Calculations on the product complex for the gas-phase ligand-exchange reaction InF<sub>3</sub> + SiH<sub>2</sub>I<sub>2</sub> → InF<sub>2</sub>I + SiH<sub>2</sub>FI (spin singlet) with ωB97X-D3(BJ) yield a In-F distance (bond that the reaction breaks) of 4.03 Å, a In-F Mayer bond order (bond that the reaction breaks) of 0.00, a Si-I distance (bond that the reaction breaks) of 5.66 Å, a Si-I Mayer bond order (bond that the reaction breaks) of 0.00, a In-I distance (bond that the reaction forms) of 2.59 Å and a In-I Mayer bond order (bond that the reaction forms) of 1.09.